crystal  space group  case  functional  remark  result
BaCaAuGa  R3m  in the BaCaIrGa lattice  HSE06  -  DOS within ~0.2 eV of E_F 0.682 states/eV per atom
Zr3VP4  P3m1  -  HSE06  -  DOS within ~0.2 eV of E_F 0.367 states/eV per atom; polycrystalline shear modulus in the Voigt-Reuss-Hill approximation 93.11 GPa; polycrystalline Young's modulus (Hill) 232.1 GPa; elastic stiffness c11 236.4 GPa; elastic stiffness c12 101.7 GPa; elastic stiffness c13 104.5 GPa
HfIr  P4/mmm  -  AM05  -  DOS within ~0.2 eV of E_F 0.745 states/eV per atom; average band velocity magnitude at E_F 5.197 10⁵ m/s
HfNb2MoO6  R3  in the HfV2MoO6 lattice  r2SCAN+D3(BJ)  doubtful: the cells may be in different spin or electronic states, so their differences needn't come from the stated change  DOS within ~0.2 eV of E_F 0.520 states/eV per atom
SrCaPt2Ga4  Amm2  -  PBEsol  -  DOS within ~0.2 eV of E_F 0.434 states/eV per atom; polycrystalline shear modulus in the Voigt-Reuss-Hill approximation 31.98 GPa; polycrystalline Young's modulus (Hill) 82.00 GPa; ν (Hill average) 0.282; v_L (polycrystal) 3.563 km/s; aggregate shear-wave velocity V_S 1.964 km/s
Ti5Ru  Cmmm  +3% uniaxial strain along [100]  HSE06  -  DOS within ~0.2 eV of E_F 0.717 states/eV per atom; strain energy 9.961 meV atom⁻¹; uniaxial stress (tension positive) 6.463 GPa
Pb3Ge5  Amm2  in the Sn3Ge5 lattice  r²SCAN  -  DOS within ~0.2 eV of E_F 0.132 states/eV per atom
PbRuF6  R-3  -  PBEsol  -  DOS within ~0.2 eV of E_F 0.881 states/eV per atom; spin polarization near the Fermi level -100 %; highest spin moment of any atom 1.253 μB
Sr2Ru4Si3Ge  Amm2  at 10 GPa  PBEsol  -  DOS within ~0.2 eV of E_F 0.388 states/eV per atom
SrCu2Sn2  C2/m  under uniaxial strain of +2% in the [001] direction  PBEsol  -  DOS within ~0.2 eV of E_F 0.379 states/eV per atom; strain energy 2.593 meV atom⁻¹; uniaxial stress (tension positive) 2.107 GPa
SnCd4Se4Te  R3m  -  N12  -  DOS within ~0.2 eV of E_F 0.135 states/eV per atom
P2Te  P21/m  in the P2Se lattice  HSE06+D3(BJ)  -  DOS within ~0.2 eV of E_F 0.141 states/eV per atom
RuCu3Al4  Cmmm  -  r²SCAN  -  DOS within ~0.2 eV of E_F 0.313 states/eV per atom
RaSrF2  R-3m  -  HSE06  -  DOS within ~0.2 eV of E_F 0.186 states/eV per atom; average band velocity magnitude at E_F 3.196 10⁵ m/s; polycrystalline shear modulus in the Voigt-Reuss-Hill approximation 15.02 GPa; polycrystalline Young's modulus (Hill) 39.01 GPa; elastic stiffness c11 53.23 GPa; elastic stiffness c12 23.48 GPa
LaPt3Al2  P6/mmm  -  WC  -  DOS within ~0.2 eV of E_F 0.344 states/eV per atom
Pd2AuAl3  P4/mmm  in the Pd2NiAl3 lattice  r²SCAN  -  DOS within ~0.2 eV of E_F 0.225 states/eV per atom; polarization-averaged intraband plasma energy 8.030 eV; in-plane Drude plasma frequency 8.170 eV; ħω_p,c 7.743 eV; direction-averaged ρλ 9.374 10⁻¹⁶ Ω m²; in-plane ρλ product 9.035 10⁻¹⁶ Ω m²
In4AlAs3Sb2  R3m  +1.5% biaxial strain in the (0001) plane  optB88-vdW  -  DOS within ~0.2 eV of E_F 0.043 states/eV per atom
TiWGe  P-62m  -  HSE06  -  DOS within ~0.2 eV of E_F 0.495 states/eV per atom
Ca2ScS3  P-3m1  -  PBEsol+SOC  -  DOS within ~0.2 eV of E_F 0.280 states/eV per atom
Ti3S  R-3c  -  HSE12s+SOC  -  DOS within ~0.2 eV of E_F 0.556 states/eV per atom
Hf2Zr2CN3  P4/mmm  in the Hf2Nb2CN3 lattice  r²SCAN  -  DOS within ~0.2 eV of E_F 0.252 states/eV per atom
Sc2TaNbGe2  P-4m2  -  HISS+SOC  -  DOS within ~0.2 eV of E_F 0.764 states/eV per atom
V6IrGe  Pm-3  -  HISS  -  DOS within ~0.2 eV of E_F 0.550 states/eV per atom
AuSn2  I4/mcm  -  PBEsol  -  DOS within ~0.2 eV of E_F 0.404 states/eV per atom